Calculated properties

ordered Hf$_{0.5}$Ti$_{0.5}$Mn [Fm$\bar{3}$m] by r²SCAN → largest atomic moment 3.03 μB, magnetisation 0.64 T, size of the spin polarisation at Fermi level 58 %
Sc6O5 [Cmmm] by r²SCAN → density 4.35 g/cm³, cohesive energy 6.34 eV/atom, states at Fermi level 0.451 per eV per atom
manganese ruthenium germanide MnRu$_{3}$Ge$_{6}$ [Pcc2], double counting: fixed, bands: r2scan, kelvin: 600 by r2SCAN+DMFT at 600 K with a fixed double counting → magnetic ions' share of the states at the poorer edge of the gap by DMFT, taken as 0 if there is no gap or a wide band sets it 0.00 %
As$_{2}$O$_{3}$ [P2$_{1}$] by evGW0 → theoretical band gap 5.88 eV [observed: As2O3 (phase not stated): band gap = 4.0 eV (approximate value)]